Simulation summary

| formula | space group | theory | total magnetic moment per atom [Bohr magnetons per atom] |
|---|---|---|---|
| Tl$_8$ZrTi$_7$W$_8$O$_{40}$F$_8$ | Cm, no. 8 | r2SCANh | 0.00 |